Calculated properties

DD-RSH-CAM with spin-orbit coupling gives kukharenkoite-(La) (Ba₂C₃FLaO₉) a calculated band gap of 9.15 eV.
r²SCAN predicts that TiMoC2 [P-6m2] has a calculated band gap of 0.00 eV.
an optimally tuned hybrid with spin-orbit coupling predicts that H₂Na₂TeZn [Pnma, #62] has a calculated band gap of 3.70 eV.
r²SCAN predicts that Ag₅B₂Pt₇ [P31m, #157] has a calculated band gap of 0.00 eV.